First-principles data

compound; symmetry; system; method; result
RbFeS2 (rubidium iron sulfide); Immm, no. 71; (010) facet, terminated by S over Rb2Fe2S2, from the bulk band edges; r2SCAN+rVV10; ionization energy 5.13 eV
La3SnO3 (lanthanum tin oxide); C2/m, no. 12; (001) facet, terminated by La over O; r2SCAN; work function 3.02 eV